First-principles data

With r²SCAN+rVV10 on r²SCAN geometries, we obtain for the recoil ejection of SiCl2 from the surface of clean Si(100)-p(2×2) buckled-dimer surface after addition of 8.5 Cl atoms per nm² (surface-normal impulse toward the vacuum on all of SiCl₂, linked to the slab by 2 Si–Si bonds, its Si located 3.57 Å below the uppermost atom, 1.18 nm² cell at 0 K) (remark: the same calculation in r2SCAN missed its lab check on differences between elements' cohesive energies) an E_removal (neutral SiCl₂ to infinite separation, unrelaxed) of 4.20 eV.
Calculations on the recoil ejection of SiO from the surface of Si₀.₅Ge₀.₅(100)-(2×1) with one H per dimer atom plus 3.3 additional O per nm² (SiO incl. shared ligands, outward surface-normal kick, 3 Si-Ge, 1 O-Si surface bonds, Si 3.54 Å below the top atom, 1.22 nm² cell, 0 K) with r²SCAN+rVV10 on r²SCAN geometries (remark: not checked against measurements) yield an E_removal (neutral SiO to infinite separation, unrelaxed) of 7.99 eV.
Calculations on the recoil ejection of Hf from the surface of fluorinated m-HfO₂ (001) with bridging F at 7.6 per nm² (kick 25° from the outward normal at a random open azimuth to the Hf atom, which has 4 Hf-O and 2 Hf-F bonds to the surface and lies 1.13 Å below the highest atom, 1.06 nm² cell at 0 K) with PBEsol on r²SCAN geometries (remark: not checked against measurements) yield a neutral Hf removal energy at frozen geometry of 25.34 eV.
Calculations on the recoil ejection of Zr from the surface of fluorinated m-ZrO₂ (001) with bridging F at 7.5 per nm² (kick along the outward normal to Zr, 4 Zr-O and 2 Zr-F bonds to the surface, 1.14 Å below the highest atom, 1.07 nm² cell at 0 K) with HSE06 on r²SCAN geometries (remark: not checked against measurements; the free atom's calculated spin isn't the real one's) yield a neutral Zr removal energy at frozen geometry of 25.00 eV.
With PBEsol on r²SCAN geometries, we obtain for the recoil ejection of N from the surface of initially bare Cu(111), then modified (added N: 18.2 per nm²) (kick along the outward normal to the N atom, which has 4 N-Cu bonds to the surface and is outermost, 0.66 nm² cell at 0 K) (remark: the same calculation in r2SCAN missed its lab check on differences between elements' cohesive energies) a neutral N removal energy at frozen geometry of 6.38 eV.
Calculations on the recoil ejection of Br from the surface of pristine Al(111) after an uptake of 3.6 Br atoms nm⁻² (momentum imparted along the outward normal to the topmost atom, Br, held to the surface by 1 Br-Al bond, 0.83 nm² surface cell at 0 K) with RPBE on r²SCAN geometries (remark: the same calculation in r2SCAN missed its lab check on differences between elements' cohesive energies) yield a neutral Br removal energy at frozen geometry of 2.75 eV.
With PBEsol on r²SCAN geometries, we obtain for the recoil ejection of SiF(NH2)2 from the surface of reconstructed NH₂,NH-terminated amorphous Si₃N₄ after addition of HF at 5.2 per nm² (recoil group: whole SiF(NH₂)₂, direction: outward normal, surface attachment: 1 Si-N bond, depth of group's Si below highest atom: 1.87 Å, cell: 1.16 nm², temperature: 0 K) (remark: not checked against measurements; a learned potential made the glass) an E_removal (neutral SiF(NH₂)₂ to infinite separation, unrelaxed) of 5.67 eV.
With r²SCAN+rVV10 on r²SCAN geometries, we obtain for the recoil ejection of MoBr from the surface of pristine Mo(110) after an uptake of 3.6 Br atoms nm⁻² (kick along the outward normal to the group MoBr as a whole with ligands that it shared with its neighbours, which has 10 Mo-Mo and 2 Br-Mo bonds to the surface and whose Mo lies 2.07 Å below the highest atom, 0.84 nm² cell at 0 K) (remark: the same calculation in r2SCAN missed its lab check on differences between elements' cohesive energies) an E_removal (neutral MoBr to infinite separation, unrelaxed) of 8.93 eV.
Calculations on the recoil ejection of O from the surface of initially bare cubic TaN(100), then modified (N replaced by O: 7.8 per nm²) (primary knock-on atom O in the topmost position, 2 O–Ta bonds to the slab, directed along the normal toward vacuum, 0.77 nm² cell, 0 K) with r²SCAN (remark: not checked against measurements) yield a neutral O removal energy at frozen geometry of 8.71 eV.
With r²SCAN, we obtain for the recoil ejection of Cl from the surface of hydroxylated α-Al2O3(0001), with 15.3 bridging OH per nm², then modified (added HCl: 0.7 per nm²) (kick along the outward normal to the Cl atom, which has no covalent bonds to the surface and is outermost, 1.37 nm² cell at 0 K) (remark: not checked against measurements; it's an ion on the surface but leaves neutral, so this includes moving an electron) a neutral Cl removal energy at frozen geometry of 5.52 eV.
Calculations on the recoil ejection of Mg from the surface of MgO(100) with each replaced O exchanged for 2 Cl, 2.8 per nm², starting from the bare surface (kick along the outward normal to Mg, 1 Mg-O and 3 Mg-Cl bonds to the surface, 0.40 Å below the highest atom, 1.41 nm² cell at 0 K) with HSE06 on r²SCAN geometries (remark: not checked against measurements) yield a neutral Mg removal energy at frozen geometry of 9.92 eV.
Calculations on the recoil ejection of H from the surface of AlN(10-10):F,H (F on each top Al, H on each top N) (H atom 0.64 Å below the topmost atom, with 1 H-N bond to the surface, recoil along the outward surface normal, 0.93 nm² cell, 0 K) with r²SCAN (remark: not checked against measurements) yield a neutral H removal energy at frozen geometry of 5.18 eV.
With RPBE on r²SCAN geometries, we obtain for the recoil ejection of WO from the surface of pristine W(110) after an uptake of 3.5 O atoms nm⁻² (kick along the outward normal to the group WO as a whole with ligands that it shared with its neighbours, which has 10 W-W and 2 O-W bonds to the surface and whose W lies 1.15 Å below the highest atom, 0.85 nm² cell at 0 K) (remark: the same calculation in r2SCAN missed its lab check on differences between elements' cohesive energies) an E_removal (neutral WO to infinite separation, unrelaxed) of 11.56 eV.
With RPBE on r²SCAN geometries, we obtain for the recoil ejection of Si from the surface of SiO₂ (amorphous, 1.4 free OH/nm²) (outward normal impulse on the silicon atom, bound to the surface via 4 oxygen neighbors and recessed 1.27 Å from the highest atom, 1.45 nm² simulation cell at 0 K) (remark: not checked against measurements; a learned potential made the glass) a neutral Si removal energy at frozen geometry of 17.97 eV.
Calculations on the recoil ejection of O from the surface of fluorinated bixbyite-phase Y₂O₃ (111) surface with 3.1 bridging F per nm² (outward normal impulse on the oxygen atom, bound to the surface via 4 yttrium neighbors and recessed 1.78 Å from the highest atom, 1.94 nm² simulation cell at 0 K) with HSE06 on r²SCAN geometries (remark: not checked against measurements) yield a neutral O removal energy at frozen geometry of 9.45 eV.
Calculations on the recoil ejection of OH from the surface of OH,H-passivated GaAs(110) (1 OH per outermost Ga, 1 H per outermost As) (recoil group: whole OH, direction: outward normal, surface attachment: 1 O-Ga bond, depth of group's O below highest atom: 0.49 Å, cell: 1.35 nm², temperature: 0 K) with PBEsol on r²SCAN geometries (remark: not checked against measurements) yield an E_removal (neutral OH to infinite separation, unrelaxed) of 4.56 eV.
With RPBE on r²SCAN geometries, we obtain for the recoil ejection of O from the surface of fluorinated wurtzite ZnO(0001), with 5.6 bridging F per nm² (kick along the outward normal to the O atom, which has 4 O-Zn bonds to the surface and lies 1.69 Å below the highest atom, 1.08 nm² cell at 0 K) (remark: not checked against measurements) a neutral O removal energy at frozen geometry of 6.04 eV.
With r²SCAN, we obtain for the recoil ejection of H from the surface of 4H-SiC(0001), with one H on each top Si atom (kick along the outward normal to the H atom, which has 1 H-Si bond to the surface and is outermost, 0.98 nm² cell at 0 K) (remark: not checked against measurements) a neutral H removal energy at frozen geometry of 3.94 eV.
With RPBE on r²SCAN geometries, we obtain for the recoil ejection of O from the surface of initially bare TiN(100), then modified (added O: 8.4 per nm²) (kick along the outward normal to the O atom, which has 2 O-Ti bonds to the surface and is outermost, 0.71 nm² cell at 0 K) (remark: not checked against measurements) a neutral O removal energy at frozen geometry of 8.14 eV.
Calculations on the recoil ejection of OH from the surface of amorphous InGaZnO₄ with surface OH, after rearrangement (surface-normal impulse toward the vacuum on all of OH, linked to the slab by 2 O–Zn bonds, its O located 0.61 Å below the uppermost atom, 1.16 nm² cell at 0 K) with PBEsol on r²SCAN geometries (remark: not checked against measurements; a learned potential made the glass) yield an E_removal (neutral OH to infinite separation, unrelaxed) of 4.99 eV.
With PBEsol on r²SCAN geometries, we obtain for the recoil ejection of Ga from the surface of GaN(0001), with three Cl for every four top Ga atoms (kick along the outward normal to the Ga atom, which has 3 Ga-N and 2 Ga-Cl bonds to the surface and lies 2.12 Å below the highest atom, 1.05 nm² cell at 0 K) (remark: not checked against measurements) a neutral Ga removal energy at frozen geometry of 10.45 eV.
With PBEsol on r²SCAN geometries, we obtain for the recoil ejection of O from the surface of bare anatase TiO2(001) (kick along the outward normal to the O atom, which has 2 O-Ti bonds to the surface and lies 0.01 Å below the highest atom, 1.28 nm² cell at 0 K) (remark: not checked against measurements) a neutral O removal energy at frozen geometry of 9.05 eV.